DFT results

Task: estimate the LDA result for GeIn2S2Te2 in R3m.
Answer: calculated VBM–CBM gap 0.00 eV